Calculations on Ca4Si6BC (R3, #146) with WC (remark: doubtful: it includes the strain energy of another functional's geometry) yield an enthalpy of mixing ΔH_mix from the R32 end members Ca2Si3C and Ca2Si3B of -14.04 meV per atom.